high-pressure monoclinic niobium trisulfide by r2SCAN+rVV10 -> niobium phonon band centre 208 cm⁻¹, sulfur phonon band centre 277 cm⁻¹
Cu2HgGeSe2S2 [C2] by r2SCAN -> copper phonon band centre 114 cm⁻¹, mercury phonon band centre 58 cm⁻¹, germanium phonon band centre 194 cm⁻¹, selenium phonon band centre 155 cm⁻¹, sulfur phonon band centre 261 cm⁻¹
tetragonal HfP2S6 [#84] by r2SCAN -> hafnium phonon band centre 105 cm⁻¹, phosphorus phonon band centre 413 cm⁻¹, sulfur phonon band centre 250 cm⁻¹
orthorhombic MnN3Sr3 [#63] by r2SCAN -> strontium phonon band centre 133 cm⁻¹, manganese phonon band centre 296 cm⁻¹, nitrogen phonon band centre 405 cm⁻¹
orthorhombic Pd3Rb2S4 [#70] by r2SCAN -> rubidium phonon band centre 62 cm⁻¹, palladium phonon band centre 149 cm⁻¹, sulfur phonon band centre 249 cm⁻¹
CaGa2Al2 [I4/mmm] by r2SCAN -> calcium phonon band centre 143 cm⁻¹, gallium phonon band centre 151 cm⁻¹, aluminum phonon band centre 236 cm⁻¹
rhombohedral ordered Cd0.8Zn0.2O [#160] by r2SCAN -> phonon band centre 264 cm⁻¹, first-moment Debye temperature 506 K, maximum phonon gap 54 cm⁻¹, zero-point energy correction 49.1 meV atom⁻¹, specific heat capacity at constant volume cV (T = 298 K) 0.354 J g⁻¹ K⁻¹
orthorhombic AuK2P [#63] by r2SCAN+rVV10 -> potassium phonon band centre 110 cm⁻¹, gold phonon band centre 70 cm⁻¹, phosphorus phonon band centre 232 cm⁻¹
tetragonal FTeY [#129] by r2SCAN+rVV10 -> yttrium phonon band centre 139 cm⁻¹, tellurium phonon band centre 117 cm⁻¹, fluorine phonon band centre 231 cm⁻¹
orthorhombic F3OW [#19] by r2SCAN+U -> tungsten phonon band centre 193 cm⁻¹, oxygen phonon band centre 470 cm⁻¹, fluorine phonon band centre 327 cm⁻¹
orthorhombic ordered K0.75Li0.25Si [#62] by r2SCAN -> potassium phonon band centre 96 cm⁻¹, lithium phonon band centre 296 cm⁻¹, silicon phonon band centre 241 cm⁻¹
orthorhombic La3MoO7 [#19] by r2SCAN+U -> lanthanum phonon band centre 135 cm⁻¹, molybdenum phonon band centre 251 cm⁻¹, oxygen phonon band centre 374 cm⁻¹